Calculated properties

Compound & Symmetry & Case & Method & Remark & Result & observed \\
\hline
Ag2Ge3 & P6_3/mmc & - & GAM & doubtful: it includes the strain energy of another functional's geometry & energy of formation 0.46 eV/atom & - \\
Hg4ZnSeTe4 & R3m & - & SevenNet-l3i5 (machine-learned potential) & - & volume 34.2 Å³/atom & - \\
LaMn2SiN & Cmcm & -1.5% [100] uniaxial strain & DFT (r2SCAN) & - & longest distance from N to its first shell of neighbours 1.929 Å; mean transverse strain 0.414 % & - \\
CaSnTeO6 & P312 & +3% [1-100] uniaxial strain & hybrid DFT (HSE06) & - & mean transverse strain -0.981 % & - \\
W6PtRh & P4/mmm & 4.5 GPa & DFT-LDA & - & calculated band gap 0.00 eV & - \\
HgN4H8Cl2 & C2/m & using the ZnN4H8Cl2 cell parameters & HSE06+BSE & - & binding energy of the lowest direct exciton 0.696 eV; reflectance at 589 nm 10.53 %; refractive index at 589 nm 1.961 & - \\
Ti2SnMoS8 & Pmm2 & using the Ti2VMoS8 cell parameters & rev-vdW-DF2 & doubtful & extinction coefficient at 589 nm 1.559 & - \\
MgPd5Al4 & P4/mmm & (100) in-plane biaxial strain of -3%, no out-of-plane cell relaxation & PET-OMAD-S (machine-learned potential) & - & energy relative to the unstrained cell 24.62 meV/atom; mean in-plane stress, positive in tension -9.888 GPa & - \\
Pd4AuIn & C2/m & - & r2SCAN-L & doubtful: it includes the strain energy of another functional's geometry & energy of formation -0.33 eV/atom & - \\
Rb2AgRuF6 & Fm-3m & - & r2SCAN+SOC & - & net moment 0.10 μB/atom & - \\
Y2WMoGe2C & Cm & +1.5% [001] uniaxial strain & DFT (r2SCAN) & - & longest distance from Ge to its first shell of neighbours 2.686 Å; mean transverse strain -0.427 % & - \\
LaRhZn & P-62m & - & SevenNet-0 (machine-learned potential) & - & bulk modulus 84 GPa & - \\
PbBiTe3 & P21/m & - & hybrid DFT (HSE06) & doubtful: it includes the strain energy of another functional's geometry & energy of formation -0.22 eV/atom & - \\
palladium monosilicide (PdSi) & Pm-3m & - & DFT (r2SCAN) & - & energy of formation -0.18 eV/atom & PdSi (Pnma): formation enthalpy -54 kJ/mol \\
SbP5 & Cm & (001) in-plane biaxial strain of -4.5%, no out-of-plane cell relaxation & HSE06+D3(BJ) & - & density of states within about 0.2 eV of the Fermi level 0.112 states/eV per atom & - \\
CaCdNb4O12 & C2/m & -1.5% [010] uniaxial strain & DFT (r2SCAN) & - & volume 13.0 Å³/atom & - \\
SrCu2O2 & I4_1/amd & +2.25% [110] uniaxial strain & DFT-LDA & - & hole mass (harmonic mean over directions) 0.764 m_e & - \\
Ti4N5 & I4/m & - & optB88-vdW & - & density of states within about 0.2 eV of the Fermi level 0.240 states/eV per atom & - \\
Hf2Ti2MoIr3 & I-4m2 & +0.5% (001) biaxial strain & PET-MAD-S 1.6 (machine-learned potential) & - & volume 16.4 Å³/atom & - \\
HfSi5N8 & F-43m & - & LDA (VWN) & - & hole mass (harmonic mean over directions) 1.391 m_e & - \\
AgIn5 & Cmmm & -0.8% (100) biaxial strain & DFT (r2SCAN) & - & density of states within about 0.2 eV of the Fermi level 0.407 states/eV per atom; energy relative to the unstrained cell 0.707 meV/atom; mean in-plane stress, positive in tension -0.464 GPa & - \\
OsRhPtNi & Pmmm & +3.6% biaxial strain in the (010) plane & AM05 & - & density of states within about 0.2 eV of the Fermi level 1.655 states/eV per atom; mean Fermi velocity 2.674 10⁵ m/s & - \\
Cu2HgZrS2Te2 & C2 & -1.5% [001] uniaxial strain & DFT (r2SCAN) & - & volume 25.4 Å³/atom & - \\
Y2Cr2B3 & C2/m & - & DFT (PBEsol) & - & density of states within about 0.2 eV of the Fermi level 0.644 states/eV per atom & - \\
Li8Ag & I4/mmm & - & HSE12s & - & calculated band gap 0.00 eV & - \\
Ti5Ga & Cmmm & - & HISS & - & bulk modulus 131 GPa & - \\
Co4Mn3Fe & Im-3m & - & DFT (PBEsol) & - & density of states within about 0.2 eV of the Fermi level 0.771 states/eV per atom; spin polarisation near the Fermi level 75.04 %; shear modulus (Hill average) 114.2 GPa; Young's modulus (Hill average) 292.6 GPa; largest spin moment on one atom 2.845 μB; Poisson's ratio (Hill average) 0.281 & - \\
ordered FeS0.25Te0.75 & P4mm & - & rev-vdW-DF2 & - & volume 20.1 Å³/atom & - \\
FeGaAl & I4mm & 6 GPa & WC & - & volume 12.3 Å³/atom & - \\
Ba3GeAlSn2 & Imm2 & -3% uniaxial strain along [100] & hybrid DFT (HSE06) & - & volume 34.4 Å³/atom & - \\
ZnY2SnN4 & I-42m & - & SevenNet-0 (machine-learned potential) & - & bulk modulus 110 GPa & - \\
Co3In2 & P4/mmm & - & DFT (r2SCAN) & - & energy of formation 0.15 eV/atom & - \\